Computed values

Crystal & Functional & Remark & Result \\
\hline
reaction Al(CH$_2$CHCH$_2$)* → Al* + CH$_2$CHCH$_2$* on Al-terminated NiAl(100) & harmonic transition-state theory on optB88-vdW//rev-vdW-DF2 & the same calculation in rev-vdW-DF2 missed its lab check on barriers; the saddle has no imaginary mode on a rigid slab; the barrier may be too low, as DFT didn't follow the whole path & log10(k$_f$/s⁻¹) at 200 °C 10.6; log10(k$_f$/s⁻¹) at 300 °C 11.2; log10(k$_f$/s⁻¹) at 400 °C 11.6; log10 of the backward rate constant in site⁻¹ s⁻¹ at 300 °C and unit coverages 3.3 \\
reaction MoH2(cyclo[C(CHCH3)CHCHCHCH])(EtCp)* → MoH2(EtCp)* + cyclo[C(CHCH3)CHCHCHCH]* on Mo(110) & harmonic transition-state theory on RPBE//rev-vdW-DF2 & an adsorbate's ring lies on the surface, and has nearly left its metal & log10(k$_f$/s⁻¹) at 200 °C 11.8; log10(k$_f$/s⁻¹) at 300 °C 12.0; log10(k$_f$/s⁻¹) at 400 °C 12.2 \\